Computed values

optB86b-vdW run on orthorhombic BiAg3Te4 (Pmn2_1, #31), (010)-oriented surface, d_slab = 15.5 Å finished: work function = 5.01 eV
HSE06 hybrid DFT run on Au4Cu2Zn3 (C2/m), (001) surface, 5.9 Å film finished: work function = 4.56 eV
HSE06 hybrid DFT run on tetragonal AlAu3Mn2 (P4mm, #99), (110)-oriented surface, d_slab = 7.1 Å finished: work function = 4.51 eV
DFT (PBEsol) run on PtNi2, (010) film, about 11 Å thick finished: work function = 5.41 eV
vdW-DF-cx run on La3IrNi2Zn3 (P-62m), (10-10) surface, 18.5 Å film finished: work function = 2.03 eV
DFT-LDA run on CuSe2, (10-10) film, about 10 Å thick, with S for the outermost Se finished: work function = 5.43 eV
DFT (PBEsol) run on orthorhombic GeSi3C3Sn (Amm2, #38), (010)-oriented surface, d_slab = 17.2 Å finished: work function = 4.90 eV
DFT-LDA run on D0a Pt3Nb, (100)-oriented surface, d_slab = 6.8 Å finished: work function = 5.42 eV
HSE06 hybrid DFT run on YCu4 (I4/mmm), (001) surface, 4.4 Å film finished: work function = 3.15 eV
r2SCAN meta-GGA run on Sc2Au3Ag (P4mm), (110) surface, 12.4 Å film finished: work function = 4.21 eV
HSE06 hybrid DFT run on AlAu2, film with its surfaces parallel to the (110) planes, approx. thickness 10 Å, Ag instead of the outermost Au finished: work function = 4.35 eV
DFT-LDA run on tetragonal BiGaPt2Zr2 (I-42d, #122), (110)-oriented surface, d_slab = 4.5 Å finished: work function = 4.12 eV
r2SCAN meta-GGA run on hexagonal ZnRuLa (P-62m, #189), (10-10)-oriented surface, d_slab = 6.0 Å finished: work function = 2.78 eV
r2SCAN meta-GGA run on CoFe3Mn, film with its surfaces parallel to the (010) planes, film thickness ~8 Å, plane indexed on the ordered lattice, Ni replacing the outermost Mn atoms finished: work function = 4.91 eV
HSE06 hybrid DFT run on cubic SnZr3 (Pm-3m, #221), (111)-oriented surface, d_slab = 10.2 Å finished: work function = 4.16 eV
DFT (PBEsol) run on PdNi3 (R-3m), (10-10) surface, 4.4 Å film finished: work function = 4.99 eV
HSE06 hybrid DFT run on La3Pt3P2, (001) film, about 8 Å thick (on the ordered crystal's own axes), with Au for the outermost Pt finished: work function = 3.79 eV
r2SCAN meta-GGA run on Nb6WMo5 (Immm), (001) surface, 20.3 Å film finished: work function = 4.51 eV
DFT (PBEsol) run on hexagonal CoRu2 (P-6m2, #187), (11-20)-oriented surface, d_slab = 5.3 Å finished: work function = 4.55 eV
DFT (PBEsol) run on V5Cr (P63/mmc), (10-10) surface, 8.5 Å film finished: work function = 4.37 eV
SOGGA run on hexagonal Sn2RhLa6 (P-62m, #189), (10-10)-oriented surface, d_slab = 22.0 Å finished: work function = 2.45 eV
TM run on rhombohedral RuTi4 (R-3m, #166), (11-20)-oriented surface, d_slab = 8.8 Å finished: work function = 4.38 eV
DFT (PBEsol) run on WSi2C3 (I-4m2), (100) surface, 9.3 Å film finished: work function = 5.08 eV
r2SCAN+D3(BJ) run on Ti2Hf3Se8Te2, atomically thin sheet finished: work function = 5.23 eV